Within RPBE//rev-vdW-DF2, Ir adatom on Si-terminated IrSi(011) (axes b < a < c) at an P precoverage of 10.2 nm⁻² (cell cross-section 1.57 nm^2) (remark: the same calculation in rev-vdW-DF2 missed its lab check on clean surfaces; the surface itself rearranges; the layer rearranges into a higher form than its reference, and a lower one may exist; an adsorbed state may be short-lived) is found to have an E_f vs. bulk Ir of 0.42 eV and an adsorption energy difference from the bare surface (positive if weaker) of -0.66 eV.
N-on-O substitutional defect near the amorphous HfO2/amorphous InGaZn4O7 heterointerface (0.7 Å into the amorphous HfO2 from interface 2, at a site bonded to 3 Hf, Fermi level at the VBM of amorphous InGaZn4O7, against N2 molecules and O2 molecules) was studied in r²SCAN (remark: one site in one model; the defect moves or rebonds away from this site; not converged with the cell's size; its depth differs with its charge; not checked against measurements), where its formation energy, charge state +4 equals -0.35 eV.
missing As atom near the interface of an Al2O3 film on In0.5Ga0.5As(110) (0.6 Å into the In0.5Ga0.5As from interface 1, the upper (110) face of In0.5Ga0.5As against Al2O3, at a site bonded to 1 Al + 2 Ga + 1 In, Fermi level at the VBM of In0.5Ga0.5As, against grey As) was studied in HISS (remark: one site in one model; not checked against measurements), where its formation energy, charge state +3 equals 0.69 eV, its formation energy, charge state +2 equals 0.79 eV, its formation energy, charge state +1 equals 0.50 eV and its formation energy, charge state 0 equals 1.26 eV.
Within HISS, nitrogen vacancy near the interface of silicon (111) with Si3N4 (2.4 Å into a-Si3N4 from interface 1, 3 Si neighbors (E_F = E_VBM of Si, μ set by N2 molecules)) (remark: one site in one model; not checked against measurements) is found to have a formation energy, charge state +1 of 1.74 eV and a formation energy, charge state 0 of 4.63 eV.
interstitial hydrogen close to the interface between HfO2 and GaAs(110) (5.4 Å into the amorphous HfO2 from interface 1, the upper (110) face of GaAs against HfO2, bonded to 1 O at charge +1, bonded to 2 Hf at charge -1, Fermi level at the VBM of GaAs, against H2 molecules) was studied in r²SCAN (remark: one site in one model; not checked against measurements), where its formation energy, charge state +1 equals 0.71 eV and its formation energy, charge state -1 equals 0.45 eV.
Within HSE, interstitial O in amorphous In-Ga-Zn oxide (In:Ga:Zn = 2:1:3) (at a site where it rests at charge 0 as a peroxide ion, with O bonded to Zn at 1.98 Å, Zn at 2.06 Å, Zn at 2.07 Å, and O bonded to Zn at 1.92 Å, In at 2.20 Å, Fermi level at the conduction band minimum, against ½O2) (remark: a learned potential made the glass; not checked against measurements, and a related check on crystals missed; a single hole may be bound too weakly; one site in one model) is found to have a formation energy of the defect in the -1 charge state of 0.22 eV.
Within rev-vdW-DF2, AlH(CH3) adsorbed on an aluminum-terminated Al3Ti(110) slab precovered with 17.9 titanium atoms per nm² (cell cross-section 1.4 nm^2) (remark: this method missed its lab check on clean surfaces; the program warned about an electronic state) is found to have a formation energy referenced to solid aluminum and CH4 gas of -2.30 eV and an adsorption energy difference from the bare surface (positive if weaker) of -2.13 eV.
an O vacancy near the interface of Al2O3/SiO2 on Si(001) (2.2 Å into the amorphous SiO2 from interface 3, the second interface of SiO2 with Al2O3, at a site bonded to 1 Al + 1 Si, Fermi level at the VBM of Si, against O2 molecules) was studied in HISS (remark: one site in one model; not checked against measurements), where its formation energy, charge state +2 equals 6.80 eV, its formation energy, charge state +1 equals 6.94 eV and its formation energy, charge state 0 equals 5.71 eV.
HCOO on the (110) surface of molybdenum precovered with 2.9 (CH3)3CN species per nm² (cell cross-section 1.75 nm^2) was studied in r2SCAN+rVV10//rev-vdW-DF2 (remark: the same calculation in rev-vdW-DF2 missed its lab check on clean surfaces), where its formation energy (gas-phase references: H2O, CH4, H2) equals 0.04 eV.
Within HSE06+D3(BJ), interstitial oxygen near the interface between amorphous HfO2 and monolayer WS2 (3.7 Å into the amorphous HfO2 from interface 2, bonded to 2 Hf at charge 0, bonded to 4 Hf at charge -2, Fermi level at the VBM of monolayer WS2, against O2 molecules) (remark: one site in one model; the defect moves or rebonds away from this site; not checked against measurements) is found to have a formation energy, charge state 0 of 0.65 eV.
Within r²SCAN, near-interfacial O_i defect in an a-Al2O3/a-In3GaZn2O8 stack (0.3 Å into the amorphous Al2O3 from interface 1, bonded to 3 Al at charge 0, bonded to 3 Al + 1 In at charge -2, Fermi level at the VBM of amorphous In3GaZn2O8, against O2 molecules) (remark: one site in one model; the defect moves or rebonds away from this site; its depth differs with its charge; not checked against measurements) is found to have a formation energy, charge state -1 of 2.13 eV.
CH3C(CH3)N on Al-terminated NiAl(100) was studied in RPBE//rev-vdW-DF2 (remark: the same calculation in rev-vdW-DF2 missed its lab check), where its formation energy (gas-phase references: CH4, NH3, H2) equals 2.09 eV.
the Ga_Si substitutional defect near the Si3N4/Al0.25Ga0.75N interface, polar-face model (5.0 Å into the amorphous Si3N4 from interface 2, the N face, (000-1), of Al0.25Ga0.75N against Si3N4, at a site bonded to 4 N, Fermi level at the VBM of Al0.25Ga0.75N, against α-Ga and Si) was studied in HSE (remark: one site in one model; a hybrid's energy for a metal is a doubtful reference; not checked against measurements), where its formation energy, charge state 0 equals 2.06 eV and its formation energy, charge state -1 equals 4.39 eV.
CH2OH on the (0001) surface of ruthenium precovered with 5.9 oxygen atoms per nm² (cell cross-section 1.02 nm^2) was studied in RPBE//rev-vdW-DF2 (remark: the same calculation in rev-vdW-DF2 missed its lab check on clean surfaces), where its formation energy (gas-phase references: CH4, H2O, H2) equals 1.87 eV and its adsorption energy difference from the bare surface (positive if weaker) equals 0.16 eV.
Within RPBE//rev-vdW-DF2, CH3O adsorbed on Al-terminated D023-ZrAl3(110) (remark: the same calculation in rev-vdW-DF2 missed its lab check) is found to have a formation energy (gas-phase references: CH4, H2O, H2) of -0.01 eV.
Within HSE, Ga on As's site near the interface of Al2O3 on As-terminated GaAs(001) (9.4 Å into the GaAs from interface 2, the lower As-terminated (001) face of GaAs against Al2O3, at a site bonded to 4 Ga, Fermi level at the VBM of GaAs, against α-Ga and grey As) (remark: one site in one model; not converged with the cell's size; a hybrid's energy for a metal is a doubtful reference; not checked against measurements) is found to have a formation energy, charge state +2 of 2.79 eV, a formation energy, charge state +1 of 2.55 eV, a formation energy, charge state 0 of 2.53 eV and a formation energy, charge state -1 of 2.93 eV.
Within HISS, N-on-O substitutional defect near the amorphous Al2O3/amorphous InGaZnO4 heterointerface (6.6 Å into the amorphous InGaZnO4 from interface 2, at a site bonded to 2 Ga + 1 In + 1 Zn, Fermi level at the VBM of amorphous InGaZnO4, against N2 molecules and O2 molecules) (remark: one site in one model; includes a wider rearrangement of the stack; not converged with the cell's size; an unsure charge correction; its depth differs with its charge; not checked against measurements) is found to have a formation energy, charge state +2 of 0.31 eV.
an O vacancy in amorphous In-Ge oxide (In:Ge = 5:1) (mean over sites, Fermi level at the conduction band minimum, against ½O2) was studied in HISS (remark: a learned potential made the glass; not checked against measurements; some of its traps are shallow in r2SCAN, and may ionise in a larger cell; at some sites another trap is over 1 eV lower), where its formation energy of the defect in the 0 charge state equals 3.50 eV.
Within r2SCAN+rVV10//rev-vdW-DF2, the BH adsorbate on Ir(100) (remark: the same calculation in rev-vdW-DF2 missed its lab check) is found to have a formation energy (reference species: BH3(g), H2(g)) of -2.86 eV.
an O monovacancy near the interface of Al2O3-capped, In-terminated InP(001) (0.1 Å into the amorphous Al2O3 from interface 1, the upper cation-terminated (001) face of InP against Al2O3, at a site bonded to 1 Al + 2 In, Fermi level at the VBM of InP, against O2 molecules) was studied in r²SCAN (remark: one site in one model; includes a wider rearrangement of the stack; a charge may be bound only by the small cell; not checked against measurements), where its formation energy, charge state -1 equals 6.01 eV.
Cu(cod) adsorbed on Al/Cu-terminated η2-CuAl(001) (axes b < c < a) (cod: 1,5-cyclooctadiene) was studied in RPBE//rev-vdW-DF2 (remark: the same calculation in rev-vdW-DF2 missed its lab check), where its formation energy, ΔE_form, using solid Cu, CH4 gas and H2 gas as references equals 9.63 eV.
Within r²SCAN, a silicon monovacancy near the interface of HfO2 with the (001) face of silicon (1.6 Å into the Si from interface 2, the lower (001) face of Si against HfO2, at a site bonded to 4 Si, Fermi level at the VBM of Si, against Si) (remark: one site in one model; the defect moves or rebonds away from this site; includes a wider rearrangement of the stack; not converged with the cell's size; not checked against measurements) is found to have a formation energy, charge state +2 of 1.69 eV and a formation energy, charge state +1 of 1.81 eV.
H* on Al/Co-terminated CoAl(110) with 3.3 CH2CHCH2* per nm² (cell cross-section 0.91 nm^2) was studied in r2SCAN+rVV10//rev-vdW-DF2 (remark: the same calculation in rev-vdW-DF2 missed its lab check on clean surfaces; the slab's lower magnetic state isn't used), where its E_f [reference species: H2(g)] equals -0.97 eV and its adsorption energy difference from the bare surface (positive if weaker) equals -0.12 eV.
Within HSE, interstitially incorporated C close to where the SiO2 film meets the Si(001) substrate in model 2 (1.3 Å into the Si from interface 1, bonded to 3 Si at charge +1, bonded to 3 Si at charge -2, Fermi level at the VBM of Si, against graphite) (remark: one site in one model; includes a wider rearrangement of the stack; the defect moves or rebonds away from this site; not checked against measurements) is found to have a formation energy, charge state +1 of 2.23 eV.